Simulation summary

## Al3BiO6 (C2)
GGA-PBEsol results
mean electronic relative permittivity: 3.377
long-wavelength refractive index (mean over directions): 1.838

## Mg2Zn2S3Se (Amm2)
GGA-PBEsol results
mean electronic relative permittivity: 5.253
long-wavelength refractive index (mean over directions): 2.292

## GaIn3Sr2O8 (R-3m)
r2SCAN+D3(BJ)-ATM results
mean electronic relative permittivity: 3.816
long-wavelength refractive index (mean over directions): 1.953

## InRb2Br5 (P4/mmm)
GGA-PBEsol results
mean electronic relative permittivity: 3.118
long-wavelength refractive index (mean over directions): 1.766

## MgP2 (Pna21)
GGA-PBEsol results
mean electronic relative permittivity: 7.844
long-wavelength refractive index (mean over directions): 2.801

## Be4FeSi (F-43m)
GGA-PBEsol results
remark: doubtful
mean electronic relative permittivity: 25.46
long-wavelength refractive index (mean over directions): 5.046

## scheelite lithium yttrium fluoride
GGA-PBEsol results
mean electronic relative permittivity: 2.366
long-wavelength refractive index (mean over directions): 1.538
birefringence (extraordinary less ordinary index): 0.034
experiment: refractive index 1.46 (tetragonal, single crystal, average index)

## Al3In2P3S3 (Pmm2)
GGA-PBEsol results
mean electronic relative permittivity: 7.248
long-wavelength refractive index (mean over directions): 2.692

## Mg6SiCTe2 (Fm-3m)
LDA results
remark: doubtful
mean electronic relative permittivity: 13.40
long-wavelength refractive index (mean over directions): 3.660

## Pb2Sb2O4ICl (Amm2)
GGA-PBEsol results
mean electronic relative permittivity: 6.550
long-wavelength refractive index (mean over directions): 2.559

## BaHBr2 (P2/m)
GGA-PBEsol results
mean electronic relative permittivity: 3.524
long-wavelength refractive index (mean over directions): 1.877

## antifluorite dilithium sulfide
GGA-PBEsol results
mean electronic relative permittivity: 3.965
long-wavelength refractive index (mean over directions): 1.991
birefringence (extraordinary less ordinary index): 0.000

## Mg4Te3S (Amm2)
GGA-PBEsol results
mean electronic relative permittivity: 5.149
long-wavelength refractive index (mean over directions): 2.269

## Pb2AgYS4 (P2/m)
GGA-PBEsol results
remark: doubtful
mean electronic relative permittivity: 11.59
long-wavelength refractive index (mean over directions): 3.404

## AlCdZnAgS4 (I-4)
GGA-PBEsol results
mean electronic relative permittivity: 6.172
long-wavelength refractive index (mean over directions): 2.484

## Ba2CN2Br2 (C2/m)
GGA-PBEsol results
mean electronic relative permittivity: 3.505
long-wavelength refractive index (mean over directions): 1.872

## CaHgI2 (R-3m)
N12 results
mean electronic relative permittivity: 3.231
long-wavelength refractive index (mean over directions): 1.798
birefringence (extraordinary less ordinary index): -0.101

## BiAs3S6 (P2_1/m)
N12 results
remark: doubtful
mean electronic relative permittivity: 12.20
long-wavelength refractive index (mean over directions): 3.493

## SnTiPb2O6 (P4/mmm)
GAM results
mean electronic relative permittivity: 6.964
long-wavelength refractive index (mean over directions): 2.639
birefringence (extraordinary less ordinary index): 0.042

## zinc-blende AlP (F-43m)
r2SCAN+D4 results
mean electronic relative permittivity: 7.325
long-wavelength refractive index (mean over directions): 2.707
birefringence (extraordinary less ordinary index): 0.000
experiment: electronic permittivity 7.54, refractive index 3 (zincblende, 300 K)

## ZrAg3KSe2S2 (Cmm2)
GGA-PBEsol results
mean electronic relative permittivity: 5.604
long-wavelength refractive index (mean over directions): 2.367

## YHBrI (P63mc)
LDA results
mean electronic relative permittivity: 5.032
long-wavelength refractive index (mean over directions): 2.243
birefringence (extraordinary less ordinary index): -0.345

## Y4N2SSe2 (C2/m)
AK13 results
mean electronic relative permittivity: 5.677
long-wavelength refractive index (mean over directions): 2.383

## Co4Nb4Si3Ge (P-43m)
GGA-PBEsol results
remark: doubtful
mean electronic relative permittivity: 22.71
long-wavelength refractive index (mean over directions): 4.766

## RbCsBr2F2 (Cmcm)
GGA-PBEsol results
mean electronic relative permittivity: 2.922
long-wavelength refractive index (mean over directions): 1.709

## Yb2NbAsO8 (I-4m2)
GGA-PBEsol results
mean electronic relative permittivity: 3.907
long-wavelength refractive index (mean over directions): 1.977
birefringence (extraordinary less ordinary index): 0.180

## SnMgRb2Te4 (I-42m)
GGA-PBEsol results
remark: doubtful
mean electronic relative permittivity: 7.071
long-wavelength refractive index (mean over directions): 2.659

## SrCF (C2/m)
PBEsol+D3(BJ) results
mean electronic relative permittivity: 2.859
long-wavelength refractive index (mean over directions): 1.691

## Rb2KTa3O9 (P3m1)
r²SCAN results
mean electronic relative permittivity: 4.835
long-wavelength refractive index (mean over directions): 2.199
birefringence (extraordinary less ordinary index): -0.034

## Sr2TeS (P4/mmm)
GGA-PBEsol results
mean electronic relative permittivity: 5.613
long-wavelength refractive index (mean over directions): 2.369

## AgCuCs2O2 (Fmmm)
GGA-PBEsol results
remark: doubtful
mean electronic relative permittivity: 4.110
long-wavelength refractive index (mean over directions): 2.027

## ZrSnGeSiO8 (Pm)
GGA-PBEsol results
mean electronic relative permittivity: 4.583
long-wavelength refractive index (mean over directions): 2.141